First-principles data

crystal; symmetry; case; theory; result
AuCu2AlS4; I-42m; substitutional Cd on the Al site, 1 in every 4 substituted; r2SCAN+SOC; electronic density of states near the Fermi level (within about 0.4 eV) 0.612 states/eV per atom
La2ScRh4Ge3; C222; substitutional Sb on the Ge site (8-fold site), 1 in every 9 substituted; r2SCAN+D3(BJ); electronic density of states near the Fermi level (within about 0.4 eV) 0.550 states/eV per atom
Hf6AlInP2; Amm2; -; HSEsol; "electronic density of states near the Fermi level (within about 0.4 eV) 0.485 states/eV per atom; alloy formation enthalpy from the Cmcm parent compounds Hf3AlP and Hf3InP -3.558 meV per atom"
MgCuMn3O8; C2/m; substitutional Sb on the Mn site (site 1 of 2), 1 in every 6 substituted; DFT-r2SCAN; "electronic density of states near the Fermi level (within about 0.4 eV) 0.236 states/eV per atom; spin polarization near the Fermi level -7.93 %; total magnetization of the cell 16.06 μ_B; largest local magnetic moment (spin contribution) 3.713 μ_B"
Ba3CaMg4; P4/mmm; substitutional In on the Mg site (9-fold site), 1 in every 16 substituted; rVV10; electronic density of states near the Fermi level (within about 0.4 eV) 0.938 states/eV per atom
Mg6ZnGa; Amm2; neutral vacancy on the Mg sublattice (site 2 of 4), 32-atom host supercell; MS0; electronic density of states near the Fermi level (within about 0.4 eV) 0.333 states/eV per atom
WMoCu2Al8; P312; neutral B at an interstitial site, 36-atom host supercell; HSE12s+SOC; electronic density of states near the Fermi level (within about 0.4 eV) 0.374 states/eV per atom
Zr3Ru4Ga; R-3m; substitutional Si on the Ga site, 1 in every 4 substituted; DFT-PBEsol; electronic density of states near the Fermi level (within about 0.4 eV) 0.358 states/eV per atom
Ta2RhC; R-3m; neutral C vacancy, 28-atom cell; MS-B86bl; electronic density of states near the Fermi level (within about 0.4 eV) 0.634 states/eV per atom
Sr2In; P31m; substitutional Ag on the In site (6-fold site), 1 in every 9 substituted; DFT-HSE06; electronic density of states near the Fermi level (within about 0.4 eV) 0.767 states/eV per atom
Ti2Sn3Se10; C2/m; -; LDA (VWN); electronic density of states near the Fermi level (within about 0.4 eV) 0.441 states/eV per atom
SrRh2Zn2; Fmmm; -; DFT-PBEsol; electronic density of states near the Fermi level (within about 0.4 eV) 0.609 states/eV per atom
Y5InGa2; Fmmm; substitutional Hg on the In site, 1 in every 4 substituted; HSEsol; electronic density of states near the Fermi level (within about 0.4 eV) 0.637 states/eV per atom
ZrAgCu; P-6m2; substitutional Nb on the Zr site, 1 in every 12 substituted; SG4; electronic density of states near the Fermi level (within about 0.4 eV) 0.620 states/eV per atom
FeNi4; I4/m; -; AM05; "electronic density of states near the Fermi level (within about 0.4 eV) 1.185 states/eV per atom; spin polarization near the Fermi level -58.49 %; largest local magnetic moment (spin contribution) 2.724 μ_B"
Sc6P3As2Sb; P-1; Sr substituting for Sc (next to 2 As, 3 P and 1 Sb), 1 in 18; r2SCAN+SOC; electronic density of states near the Fermi level (within about 0.4 eV) 0.159 states/eV per atom